- AcSeS [P2₁/c, monoclinic]: r²SCAN+rVV10 Ac 6d orbital occupancy per atom 1.8, Ac 5f orbital occupancy per atom 0.4, VBM-referenced center of mass of the occupied Ac 5f partial DOS -2.76 eV, Se 4p orbital occupancy per atom 4.2, VBM-referenced center of mass of the occupied Se 4p partial DOS -3.17 eV, S 3p orbital occupancy per atom 4.6
- Ni₂MgTeO₆ [P2₁/c, monoclinic]: r²SCAN+U shear modulus μ 87.1 GPa, Young's modulus E 218 GPa, Poisson ratio (ν) 0.25, mass per unit volume 5.81 g cm⁻³, modulus of hydrostatic compression 140 GPa, universal elastic anisotropy (AU) 0.31
- AlBa₃As₃ [Cmce, orthorhombic]: r²SCAN+rVV10 Ba 5p orbital occupancy per atom 6.0, VBM-referenced center of mass of the occupied Ba 5p partial DOS -13.23 eV, Al 3p orbital occupancy per atom 2.0, As 4s orbital occupancy per atom 1.7, VBM-referenced center of mass of the occupied As 4s partial DOS -9.57 eV, As 4p orbital occupancy per atom 4.6
- AuAgRhSc [Pmmm, orthorhombic]: r2SCAN worst-axis ρ0λ 40.2 ×10⁻¹⁶ Ω m²
- Ti₂Pr₂O₅S₂ [I4/mmm, tetragonal]: r2SCAN (remark: 4f levels left out) band-gap shift per unit pressure 5.2 meV/GPa, calculated derivative of the band gap with respect to ln V -0.67 eV, calculated volume deformation potential of the minimum direct band gap -0.67 eV, modulus of hydrostatic compression 130 GPa
- PdPtIn [C2/m]: r2SCAN mean net atomic charge of Pd from Bader analysis -0.28 e, mean net atomic charge of Pt from Bader analysis -0.62 e, mean net atomic charge of In from Bader analysis 0.89 e
- strontium magnesium tungstate (Sr₂MgWO₆) [Fm3̄m, cubic]: r2SCAN n-type DOS effective mass 4.1 mₑ, effective DOS Nc (T = 300 K) 2.1e+20 cm^-3, CB1–CB2 separation 0.14 eV, mh* 2.0 mₑ, hole DOS effective mass 5.7 mₑ, effective density of states in the valence band at 300 K 3.4e+20 cm^-3
- KAsOF4 [P21/c]: r2SCAN principal EFG component Vzz at the K site -0.70 ×10²¹ V/m², EFG asymmetry parameter η at the K site 0.57, magnitude of the K quadrupole coupling constant 1.02 MHz, max. NQR freq. (K) 0.536 MHz, principal EFG component Vzz at the As site 5.88 ×10²¹ V/m², EFG asymmetry parameter η at the As site 0.41
- K5Mo4O14F [C2/c]: r²SCAN shifted to the HSE06 gap refractive index (589 nm, 34° from c) 1.81, RI at 589 nm (vibration direction 26° from a) 1.90, nb(589 nm) 1.91
- La₂AsBr₂ [P3̄m1, trigonal]: r²SCAN+rVV10 plasma energy ħω_p 2.85 eV, square root of the mean-square Fermi velocity 5.48 ×10⁵ m/s, product of resistivity and mean free path 33.5 ×10⁻¹⁶ Ω m², ωp,min 0.54 eV, maximum Drude plasma frequency 3.47 eV, best-axis ρλ 22.6 ×10⁻¹⁶ Ω m²
- Ta3Mo3N4 [P4mm]: r2SCAN optical reflectivity R at 450 nm 46 %, optical reflectivity R at 550 nm 51 %, optical reflectivity R at 633 nm 53 %, optical reflectivity R at 650 nm 53 %
- Cd₂AgKCl₆ [C2/c, monoclinic]: r²SCAN+rVV10 ΔEf -1.37 eV/atom